Simulation summary

Crystal & Method & Remark & Standard deviation among sites neighboring voids of the 0/-2 charge-state transition level [eV] & Standard deviation among sites neighboring voids of the 0/-1 charge-state transition level [eV] & Standard deviation among sites neighboring voids of the -1/-2 charge-state transition level [eV] \\
\hline
interstitially incorporated O₂ molecule in amorphous gallium-zinc oxide (Ga:Zn molar ratio of 2:1) & r2SCAN & a learned potential made the glass; not checked against measurements, and a related check on crystals missed & 0.30 & 0.39 & 0.30 \\